First-principles data

At the rev-vdW-DF2 level, an adlayer of atomic Al on Al/Cu-terminated η2-CuAl(001) (axes b < c < a) (1.23 nm² of surface per periodic cell) (remark: not checked against measurements) shows a mean formation energy per adsorbate (0.8 per nm², against Al(s)) of 0.15 eV, a mean formation energy per adsorbate (2.4 per nm², against Al(s)) of -0.02 eV, a mean formation energy per adsorbate (4.1 per nm², against Al(s)) of -0.03 eV, a mean formation energy per adsorbate (6.5 per nm², against Al(s)) of -0.03 eV, a mean formation energy per adsorbate (8.1 per nm², against Al(s)) of -0.03 eV and a mean formation energy per adsorbate (10.6 per nm², against Al(s)) of -0.02 eV.
At the rev-vdW-DF2 level, an adlayer of EtCp on Rh(100) (1.82 nm² cell) (remark: not checked against measurements; a forced packing, past saturation) shows a mean formation energy per adsorbate (3.9 per nm², against CH4(g) and H2(g)) of 5.48 eV.
According to rev-vdW-DF2, atomic fluorine adsorbed on ZrAl₃(110) (D0_23 structure, Al termination) (1.47 nm² of surface per periodic cell) (remark: not checked against measurements; lies above a mixture of thinner and denser layers in rev-vdW-DF2) has a mean formation energy per adsorbate (4.1 per nm², against F2(g)) of -4.43 eV and a mean formation energy per adsorbate (6.1 per nm², against F2(g)) of -4.39 eV.
According to r2SCAN+rVV10//rev-vdW-DF2, OH(ads) on Ir(100) (1.19 nm² of surface per periodic cell) (remark: lies above a mixture of thinner and denser layers in rev-vdW-DF2) has a mean formation energy per adsorbate (3.4 per nm², against H2O(g) and H2(g)) of -0.64 eV, a mean formation energy per adsorbate (8.4 per nm², against H2O(g) and H2(g)) of -0.53 eV and a mean formation energy per adsorbate (10.1 per nm², against H2O(g) and H2(g)) of -0.45 eV.